DFT results

According to DFT-r2SCAN, ordered Mg<sub>0.5</sub>Zn<sub>0.5</sub>Se<sub>0.75</sub>Te<sub>0.25</sub> (010) (Cm) (film thickness 4.2 Å) has an IP of 6.21 eV. Experiment gives Cu2O (Pn-3m) an ionisation energy of 5.15 eV (photoemission threshold). At the vdW-DF3-opt2 level, a (100)-oriented surface of Cu<sub>2</sub>O (copper(I) oxide) (Cmcm) (film thickness 3.7 Å) shows an IP of 5.54 eV. At the HSE12 level, the neutral point defect V<sub>O</sub> (site 2 of 3) in a sheet of CuGeO<sub>3</sub> (copper germanate) (supercell size: 30 atoms) (remark: not the ground state; doubtful) shows an IP of 7.34 eV. According to HISS, a (001)-oriented surface of FeNb<sub>2</sub>O<sub>6</sub> (iron(II) niobate) (C2/m) (film thickness 17.9 Å) has an IP of 6.07 eV.